rhombohedral boron carbide (space group R-3m, rhombohedral); revPBE+D3; speed of sound for longitudinal waves 13.6 km s⁻¹; v<sub>T</sub> 8.39 km s⁻¹; characteristic Debye temperature Θ 1417 K [measured: longitudinal speed of sound 13.42 km/s (ceramic, density 2.52 g/cm3), transverse speed of sound 8.75 km/s (ceramic, hot pressed, 97% purity, 99% dense, average of seven samples, ultrasonic pulse-echo), Debye temperature 1300 K (rhombohedral)]
TiFe (space group Pm-3m, cubic); vdW-DF2; speed of sound for longitudinal waves 6.77 km s⁻¹; v<sub>T</sub> 3.71 km s⁻¹; characteristic Debye temperature Θ 513 K [measured: Debye temperature 529 K (CsCl type, Mossbauer lattice temperature from 78-295 K slope, bare Fe atom mass assumed, 57Fe Mossbauer recoil-free fraction)]
filled skutterudite CaFe<sub>4</sub>Sb<sub>12</sub>; r²SCAN+D3; speed of sound for longitudinal waves 4.56 km s⁻¹; v<sub>T</sub> 2.76 km s⁻¹; characteristic Debye temperature Θ 320 K
chalcopyrite CuGaSe2 (space group I-42d); r²SCAN+rVV10; speed of sound for longitudinal waves 4.54 km s⁻¹; v<sub>T</sub> 2.39 km s⁻¹; characteristic Debye temperature Θ 283 K [measured: Debye temperature 275 K (chalcopyrite)]